Simulation summary

compound	symmetry	method	result
BaRbCl$_{3}$	No. 161	r2SCAN+rVV10	theoretical minimum direct band gap 5.69 eV
C$_{5}$H$_{8}$N$_{4}$O$_{4}$	No. 9	r2SCAN+rVV10	number of 2p electrons per carbon atom in filled states 2.1; normalized first moment of the occupied C 2p projected density of states about the VBM -6.07 eV; number of 1s electrons per hydrogen atom in filled states 0.5; normalized first moment of the occupied H 1s projected density of states about the VBM -6.88 eV; number of 2p electrons per oxygen atom in filled states 4.7; normalized first moment of the occupied O 2p projected density of states about the VBM -3.06 eV
IrYH$_{3}$	No. 63	DFT-r2SCAN	⟨q$_{Bader}$⟩(Y) 1.93 e; ⟨q$_{Bader}$⟩(Ir) -0.77 e; ⟨q$_{Bader}$⟩(H) -0.39 e
PaLi$_{2}$GeSe$_{4}$	No. 10	DFT-r2SCAN	theoretical full band gap of the gapped spin channel 1.53 eV
Al$_{5}$AgPtLa	No. 44	DFT-r2SCAN	reflectance at 450 nm 60 %; reflectance at 550 nm 61 %; reflectance at 633 nm 58 %; reflectance at 650 nm 58 %
HgRuS$_{2}$O$_{8}$	No. 2	DFT-r2SCAN	minimum S–O interatomic distance 1.44 Å; minimum Ru–O interatomic distance 2.00 Å; minimum Hg–O interatomic distance 2.76 Å
K$_{2}$CsSbI$_{6}$	No. 146	r2SCAN+rVV10	number of 5p electrons per cesium atom in filled states 6.0; normalized first moment of the occupied Cs 5p projected density of states about the VBM -7.44 eV; number of 3p electrons per potassium atom in filled states 6.0; normalized first moment of the occupied K 3p projected density of states about the VBM -12.76 eV; number of 5s electrons per antimony atom in filled states 2.0; normalized first moment of the occupied Sb 5s projected density of states about the VBM -7.76 eV
Ba3Rh2H12	P-3m1	r2SCAN+SOC	valence-band spin-splitting energy 0.00 meV; linear-in-k valence-band spin-splitting parameter 0.00 eV Å; spin splitting of the conduction band 0.00 meV; SOC-induced spin-splitting parameter α (conduction band) 0.00 eV Å
SnPt$_{3}$La$_{2}$	No. 194	DFT-r2SCAN	enthalpy of formation -1.09 eV per atom
MnSc$_{2}$Si$_{2}$	No. 127	DFT-r2SCAN	net magnetic moment μ 0.00 μ_B/atom
EuGe$_{2}$VO$_{7}$	No. 5	r2SCAN+U	Drude plasma frequency 0.36 eV; √⟨v_F²⟩ 0.58 ×10⁵ m/s; product of resistivity and mean free path 232 ×10⁻¹⁶ Ω m²; lowest plasma frequency ω$_{p}$ 0.22 eV; Drude plasma energy (maximum over directions) 0.51 eV; resistivity × MFP along the best axis 126 ×10⁻¹⁶ Ω m²
Mo$_{2}$MgCaO$_{8}$	No. 119	DFT-HSE06	theoretical minimum direct band gap 5.23 eV; theoretical band gap with SOC 5.21 eV